{"compound": "gaseous SiMe3(NC4H8)", "system": "name: trimethyl(pyrrolidino)silane", "method": "ωB97M-V//ωB97X-D3(BJ)", "remark": "not checked against measurements", "vertical IP [eV]": 7.97, "adiabatic IP [eV]": 7.26}
{"compound": "gaseous BHF", "system": "name: fluorohydridoboron", "method": "ωB97M-V//ωB97X-D3(BJ)", "remark": "not checked against measurements", "vertical IP [eV]": 9.07, "EA_v [eV]": 0.05, "EA_adiab [eV]": 0.38, "E(neutral) − E(anion) at the anion's equilibrium geometry [eV]": 0.69}
{"compound": "gaseous NbBr3", "system": "name: niobium tribromide", "method": "r²SCAN-D4//ωB97X-D3(BJ)", "remark": "not checked against measurements", "vertical IP [eV]": 7.74, "adiabatic IP [eV]": 7.61, "EA_v [eV]": 1.92, "EA_adiab [eV]": 2.19, "E(neutral) − E(anion) at the anion's equilibrium geometry [eV]": 2.41}
{"compound": "gaseous CH", "system": "name: methylidyne", "method": "CCSD(T)//ωB97X-D3(BJ)", "remark": "not checked against measurements", "vertical IP [eV]": 10.59, "EA_v [eV]": 1.18, "E(neutral) − E(anion) at the anion's equilibrium geometry [eV]": 1.18}